We ran r2SCAN ΔSCF on r2SCAN+rVV10 geometries on a C atom (in C6H5S; bonded to H and 2 C, and to Ru of the surface; C-C 1.43 to 1.44 Å, C-surface Ru 2.55 Å; one of 2 alike) of reacted PhSH (split into C6H5S (on Ru) and H (on Ru)) on pristine Ru(0001) (coverage 0.99 per nm²) (remark: its lab check passed, but had no case like this; other products may be lower) and found that its binding energy Eb of the carbon 1s level with respect to the Fermi energy after calibration to one experimental line is 284.50 eV.